Computed values

barium magnesium diphosphate (BaMgP2O7) (P21/c), hole carriers
functional: HSE06 + spin-orbit coupling
remark: The holes are so heavy that they may hop rather than move in bands, which the calculation assumes
highest power factor over relaxation time (300 K): 4.1 ×10¹⁰ W/(m K² s)
highest power factor over relaxation time (600 K): 5.2 ×10¹⁰ W/(m K² s)
highest power factor over relaxation time (900 K): 5.6 ×10¹⁰ W/(m K² s)